reaction Ni(iPr-amd)2* → Ni(iPr-amd)* + iPr-amd* on Ni/Si-terminated NiSi(111) precovered with 2.6 Si per nm², 1.54 nm² cell, iPr-amd: N,N'-diisopropylacetamidinate by optB88-vdW//rev-vdW-DF2 (remark: the same calculation in rev-vdW-DF2 missed its lab check on clean surfaces' barriers; the path may rise further; only an estimate, as no saddle converged) -> E_a,app (from the gas-phase reactant) -2.02 eV
aqueous-phase ligand exchange [Zn(H2O)6]²⁺ + C6H6NO6³⁻ → [Zn(C6H6NO6)(H2O)2]⁻ + 4 H2O, ligand, in any protonation state: nitrilotriacetate by ωB97M-V/C-PCM//B3LYP-D4 with no outer waters (remark: the same calculation in ωB97M-V/SMD missed its lab check) -> log10 of the complex formation constant at 25 °C 38.7
uncovered (111) face of rhodium, surface Rh atom (bonded to 9 Rh, and to C of the adsorbate; 0.2 Å above the adsorbate-free surface's top heavy atom; one of 2 alike) beside the adsorbed product of the step ZnEt* → Zn* + Et* (earlier: ZnEt2 dissociates at its bond to Et), coverage = 1.01/nm2 by r2SCAN+rVV10 (remark: the product may have lower forms) -> lower end of the Rh–Rh bond-length range 2.67 Å, longest Rh–Rh bond length 2.76 Å, surface–adsorbate Rh–C bond length 2.08 Å
AlAs(110) (clean surface), band of the C-C stretch of CH3 bonded to C (mixed with the rock of CH3 bonded to C; the higher in wavenumber of 2 such; 2 modes per cell) at the reacting site after the step AsH2C(CH3)3(g) → AsHC(CH3)3* + H* (at two bonded surface atoms (bare Al and bare As)), cell area 1.4 nm² by DFT (PBEsol) (remark: the product may have lower forms) -> harmonic band position averaged over modes with intensities as weights 1200 cm^-1
gaseous Ga(iPr)3, name: triisopropylgallium by binary-encounter-Bethe (BEB) theory on G0W0 levels//ωB97X-D3(BJ) (remark: this method missed its lab check) -> maximum total EI cross section 30.7 Å²
bare rutile TiO2(110), reaction InMe3 → InMe2* + Me* (dissociative adsorption), 1.15 nm² surface cell by r2SCAN+rVV10 (remark: sensitive to the slab's thickness) -> bond distance of the new In-O bond in the product state 2.13 Å, bond distance of the new C-Ti bond in the product state 2.12 Å
gaseous MoH(OSi(NH2)3)F4 by ωB97X-D3(BJ) -> dipole moment 6.17 D
amorphous In-Ga-Zn oxide (In:Ga:Zn = 5:1:6), O atom (bonded to 3 In and 1 Zn; 3.90 Å from the defect) at an O vacancy holding one H (charge +1; as H on metal; the missing O was bonded to 4 Zn; nearest metals Zn at 1.9 Å, Zn at 1.9 Å, Zn at 1.9 Å, Zn at 2.2 Å and Ga at 3.4 Å) by DFT (r2SCAN) (remark: such values missed their lab check; a learned potential made the glass) -> ¹⁷O quadrupolar coupling constant C_Q 1.90 MHz, electric-field-gradient (EFG) asymmetry η 0.76
amorphous In-Ga oxide (In:Ga = 3:1), Ga atom (bonded to 6 O; 2.93 Å from the defect) at interstitial H (charge -1; as H on metal; nearest metals In at 1.8 Å, In at 2.3 Å, Ga at 2.4 Å, Ga at 2.6 Å and Ga at 2.9 Å) by DFT (r2SCAN) (remark: not checked against measurements; a learned potential made the glass; it may ionize in a larger cell; usually not the lowest form at this charge; without the cell's charged background, about 0.2 eV higher per unit of positive charge; with the core hole its sign may differ) -> initial-state gallium 1s core-electron binding energy minus its mean value in the film without defects 0.01 eV, change in the atom's initial-state Ga 1s binding energy on introducing the defect -0.01 eV
La-doped polar orthorhombic ZrO2 (Pca2₁) with La on 6.25% of cation sites and charge-compensating vacancies on 1.56% of O sites, in-plane lattice fixed to the polar phase's (111) plane at -1% biaxial strain, most stable orientation of this phase, one Zr30La2O63 special quasirandom structure by HSE06 on r2SCAN+rVV10 geometries (remark: not checked against measurements) -> calculated band gap (counting any defect levels) 4.9 eV
vacancy-compensated, anion-doped Pca2₁ HfO2 with C on 1.56% of anion sites and 1.56% of O sites empty, σ = 0, Hf32CO62 simulation cell, monodomain, direction 1 = longest axis, direction 3 = +P defined from the fluorite structure by DFT (PBEsol) (remark: not checked against measurements) -> elastic constant C44 84 GPa, elastic constant C55 82 GPa, elastic constant C66 116 GPa
interstitially incorporated Co in amorphous As2Se3, q = +1, mean over supercells by DFT (r2SCAN) (remark: a learned potential made the glass; the guest binds to a flaw of the glass in some cells) -> Q_Bader(Co) at the initial minimum of the migration path 0.54 e, net magnetic moment (spin) before the hop 1 μB, d_NN(Co) in the initial state of migration 2.35 Å, distortion energy of the amorphous matrix in the initial state of migration 1.26 eV